DFT results

r²SCAN+rVV10 run on AuTaO4 (No. 15) finished: ΔH_f = -1.83 eV atom⁻¹
r²SCAN+rVV10 run on Bi2NiS5 (No. 2) finished: ΔH_f = -0.37 eV atom⁻¹
HSEsol run on YbHgO2 (No. 13) finished: ΔH_f = -2.07 eV atom⁻¹
r2SCAN meta-GGA run on GaHfN (P3m1) finished: ΔH_f = -1.22 eV atom⁻¹
r2SCAN meta-GGA run on CrSe (No. 139) finished: ΔH_f = -0.55 eV atom⁻¹
r2SCAN meta-GGA run on BaFe2Se4 (No. 97) finished: ΔH_f = -1.03 eV atom⁻¹
HSE06+D3 run on CBi2 (No. 10) finished: ΔH_f = 0.04 eV atom⁻¹
r2SCAN meta-GGA run on La3AgO5 (No. 160) finished: ΔH_f = -3.06 eV atom⁻¹